Simulation summary

A neutral Se antisite on the S site (Se_S) (site 3 of 3) in trigonal ordered ZrS1.5Se0.5 in P3m1 (24-atom supercell, referenced to the pure elements) was studied in LDA (remark: doubtful: it includes the strain energy of another functional's geometry), where its formation enthalpy equals 0.6 eV. Within PBE, rhombohedral Sc3In2GaN6 in R3 is found to have a formation energy per atom of -0.8 eV atom⁻¹.